## OH-terminated m-HfO<sub>2</sub>(-111) (terminal OH: 2.3 nm⁻², bridging OH: 2.3 nm⁻²), C atom (bonded to 3 H and B, and to Hf of the surface) of intact adsorbed BMe3, coverage 0.76 per nm²
PBEsol ΔSCF on r²SCAN+rVV10 geometries results
remark: its lab check passed, but had no case like this
C 1s BE (vs. E<sub>vac</sub> of the adsorbate-free surface, one-point calibration to experiment): 288.17 eV

## hydroxylated α-Al2O3(1-102), with 4.1 terminal OH and 4.1 bridging OH per nm², C atom (bonded to 3 H and C) of intact adsorbed EtOH, coverage 0.82 per nm²
r²SCAN ΔSCF on r²SCAN+rVV10 geometries results
C 1s BE (vs. E<sub>vac</sub> of the adsorbate-free surface, one-point calibration to experiment): 290.34 eV

## α-cristobalite SiO2(101) with 4.9 single silanols per nm², C atom (in a molecule with no bond to the surface; bonded to 3 H and C; one of 2 alike) of intact adsorbed SiH3(NEt2), coverage 0.61 per nm²
HSE06 ΔSCF on r²SCAN+rVV10 geometries results
remark: its lab check passed, but had no case like this
C 1s BE (vs. E<sub>vac</sub> of the adsorbate-free surface, one-point calibration to experiment): 290.39 eV